Calculated properties

| Formula | Space group | Case | Theory | Remark | Result |
|---|---|---|---|---|---|
| Ruddlesden-Popper Sr5Ti4O13 with 2 Ti replaced by Zr per 2 formula units | - | lowest arrangement found, stress-free, space group Cc, the ideal Ruddlesden-Popper cell's axes a ≤ b | DFT (LDA) | not checked against measurements; the cell is polar, so this may be a frozen ferroelectric's response; includes local shifts around the defects | ionic polarization calculated from formal charges 2.7 μC/cm2 |
| amorphous In-Ga-Zn oxide (In:Ga:Zn = 3:2:1) | - | O atom (bonded to 2 In and 2 Ga; 2.52 Å from the defect) at an O vacancy (charge +2; the missing O was bonded to 2 In and 1 Ga; nearest metals Ga at 2.1 Å, In at 2.4 Å, In at 2.4 Å, In at 3.5 Å and Ga at 3.7 Å) | DFT (r2SCAN) | such values missed their lab check; a learned potential made the glass; the sign means little, as η is near 1 | ¹⁷O quadrupole coupling constant (C_Q) 2.27 MHz; quadrupole asymmetry parameter η 0.90 |
| a bilayer of GaSe-type Ga2SSe (S-Ga-Ga-Se from the bottom) on HfS2 in AbC AbbA stacking | - | sites lettered from the bottom, anions in capitals, strained to a common lattice | HSE06-D3(BJ) on r2SCAN+rVV10 geometries | not checked against measurements | out-of-plane potential difference (top minus bottom, in vacuum) 199.9 mV |
| ordered Ga0.125Al0.875N | Cm | Er_Al, atomically ordered alloy, substitution at the 2a Wyckoff site, 4 neighbouring N atoms, average site–N distance 1.90 Å | r2SCAN with HSE06 band edges + a polaron self-interaction correction | - | ZPL of the conduction-band-to-defect transition (initial charge state +1) 4.81 eV; relaxation energy for electron capture in charge state +1 0.59 eV; average phonon energy for electron capture in charge state +1 69 meV; lower bound on the Huang–Rhys factor S for electron capture in charge state +1 8.4; classical NMP barrier (e⁻ capture, initial charge state +1) 7.63 eV; luminescence band width at room temperature for capture of an electron by the defect with charge +1 0.51 eV |